Simulation summary

According to PET-MAD-S 1.6 (machine-learned potential), B4AlP3As2 [R3m] has an enthalpy of formation of -0.23 eV atom⁻¹.